{"compound": "single-layer GaS stacked on polar single-layer Ga2Te3 with the α-In2Se3 structure", "system": "2×2 on √3×√3R30° cells, polar layer strained, change on switching the dipole from away from GaS to toward it", "method": "rev-vdW-DF2 with spin-orbit coupling", "remark": "not checked against measurements; rough, as the gap is nearly or fully closed", "change in conduction band offset (GaS CBM minus polar-layer CBM) [eV]": -0.652, "change in the average electrostatic potential at the GaS atoms relative to that at the polar-layer atoms [V]": 0.626}
{"compound": "HfSi2", "space_group": "Cmcm", "system": "free-standing 0.82 nm diameter [100] nanowire, 12 atoms per repeat, as Hf4Si8, 300 K, current along the wire", "method": "PBEsol on rescaled r2SCAN geometries", "remark": "not checked against measurements; partly reconstructed from the ideal cut", "ballistic conductance for a Fermi level shift of -0.2 eV [G₀]": 3.58, "ballistic conductance for a Fermi level shift of -0.1 eV [G₀]": 3.39, "ballistic conductance for a Fermi level shift of +0.1 eV [G₀]": 2.99, "ballistic conductance for a Fermi level shift of +0.2 eV [G₀]": 3.00}